First-principles data

HSE06 predicts that Li$_{i}$ in low quartz (silica) (charge 0, spin 1/2, about C1 symmetry, nucleus: O with 2 Si at 1.60 to 1.76 Å and 1 Li at 1.82 Å, 1.76 Å from the atom with the most spin) (remark: this charge is never the stable one; its structure isn't quite that of the measured centre) has a net p spin on the atom (in its PAW sphere) of 0.062 electrons.